First-principles data

Compound  Space group  Case  Method  Mean transverse strain [%]
ordered Ga0.5Al1.5O3  R3  -2% uniaxial strain parallel to [11-20]  GGA-PBEsol  0.548